Simulation summary

La3SbSe2 (space group Immm, #71) | r²SCAN+rVV10 | n(La 5d) per atom summed over filled states 2.1 | n(La 4f) per atom summed over filled states 0.2 | band center ε_4f − EF of occupied La states -2.18 eV | n(Sb 5s) per atom summed over filled states 1.4 | band center ε_5s − EF of occupied Sb states -9.41 eV | n(Sb 5p) per atom summed over filled states 3.6
Cu2FeZr3S8 (space group R-3m, #166) | r²SCAN | main component Vzz of the EFG tensor at Zr 2.32 ×10²¹ V/m² | quadrupole asymmetry parameter for zirconium 0.05 | magnitude of CQ(Zr) 9.87 MHz | highest zero-field quadrupole resonance frequency of the Zr nuclei 2.96 MHz